lithium sodium lead chloride (LiNaPb2Cl6) in R3, no. 146 / DFT-PBEsol / D_calc: 4.178 g/cm^3 / average nearest-neighbour interatomic distance: 2.650 Å / unit-cell edge length a: 7.021 Å / cell parameter along the c axis: 18.35 Å / mean distance d_avg of the 6 nearest atoms from the Na site: 2.770 Å
GeIrSi in Pnma, no. 62 / DFT (r2SCAN) / D_calc: 10.45 g/cm^3 / average nearest-neighbour interatomic distance: 2.436 Å / unit-cell edge length a: 6.052 Å / b-axis lattice constant: 4.549 Å / cell parameter along the c axis: 6.762 Å / mean distance d_avg of the 10 nearest atoms from the Ir site: 2.707 Å
La2NiPtGa4Al8 in I4/mmm, no. 139 / DFT (r2SCAN) / D_calc: 5.790 g/cm^3 / average nearest-neighbour interatomic distance: 2.556 Å / unit-cell edge length a: 6.000 Å / cell parameter along the c axis: 16.35 Å / mean distance d_avg of the 8 nearest atoms from the Ni site: 2.460 Å
Sm2NiSnO6 in P4/mmm / DFT-PBEsol / D_calc: 7.968 g/cm^3 / average nearest-neighbour interatomic distance: 2.056 Å / unit-cell edge length a: 3.916 Å / cell parameter along the c axis: 7.802 Å / mean distance d_avg of the 12 nearest atoms from the Sm site: 2.771 Å
barium hafnium selenide (Ba5Hf4Se13) in I4/mmm, no. 139 / DFT (r2SCAN) / D_calc: 6.272 g/cm^3 / average nearest-neighbour interatomic distance: 2.795 Å / unit-cell edge length a: 5.202 Å / cell parameter along the c axis: 47.49 Å / avg. 1NN shell distance (Se site): 2.613 Å
potassium lithium arsenide (K2LiAs) in Cmcm, no. 63 / DFT-PBEsol / D_calc: 2.232 g/cm^3 / average nearest-neighbour interatomic distance: 2.924 Å / unit-cell edge length a: 9.985 Å / b-axis lattice constant: 8.052 Å / cell parameter along the c axis: 5.923 Å / mean distance d_avg of the 2 nearest atoms from the As site: 2.487 Å
intermetallic Al4Ir3RhCo2 in Amm2, no. 38 / DFT-PBEsol / D_calc: 11.84 g/cm^3 / average nearest-neighbour interatomic distance: 2.481 Å / unit-cell edge length a: 4.058 Å / b-axis lattice constant: 4.057 Å / cell parameter along the c axis: 15.43 Å / mean distance d_avg of the 12 nearest atoms from the Al site: 2.610 Å
ordered PuSe0.25S0.75 in Pm-3m, no. 221, +2.4% (001) biaxial strain / DFT-PBEsol / D_calc: 10.52 g/cm^3 / average nearest-neighbour interatomic distance: 2.785 Å / shortest Pu–X distance (X in the first shell): 2.785 Å / maximum first-shell bond length around plutonium: 2.856 Å / lattice strain Δd/d0 of the (001) planes: -0.136 %